Computed values

Q: What does r²SCAN give for the copper indium germanide Cu4InGe (space group No. 216)?
A: The elastic modulus c11 is 152 GPa, the elastic modulus c12 is 101 GPa and the elastic modulus c44 is 52.3 GPa.

Q: What does r²SCAN give for Ag3Au2 (space group Immm)?
A: The elastic modulus c11 is 168 GPa, the elastic modulus c12 is 112 GPa, the elastic modulus c13 is 85.7 GPa, the elastic modulus c22 is 147 GPa, the elastic modulus c23 is 111 GPa and the elastic modulus c33 is 175 GPa.